Simulation summary

Compound  Symmetry  System  Theory  Remark  Change in fault energy per 1% of sites, estimated for a dilute random solid solution [mJ/m²]
Rh (metallic rhodium)  Fm-3m  Nb_Rh at the (111) CTB  r2SCAN  this method missed its lab check  -8.9